Calculations on ZrSnTi$_{2}$S$_{8}$ (space group P3m1) with r2SCAN+rVV10 yield an electron band mass of 0.91 m_0.

With HSE06, we obtain for MgHfPtZn (space group P42/mmc) (+1.2% biaxial strain in the (001) plane) a mean atomic volume of 17.4 Å³ per atom.